First-principles data

compound; case; method; remark; adsorption energy E_ads (negative = bound) [eV]; weakening of adsorption relative to the clean surface (positive if weaker) [eV]
atomic I on CsCl-type RuSi (110), Ru/Si termination, F precoverage 12.3 nm⁻²; 0.97 nm² surface supercell; r2SCAN+rVV10//rev-vdW-DF2; "the same calculation in rev-vdW-DF2 missed its lab check on clean surfaces; the surface itself rearranges; the layer rearranges into a lower form than its reference; the layer has a lower arrangement that the search missed; may include a further rebuilding of the surface"; -2.51; 0.27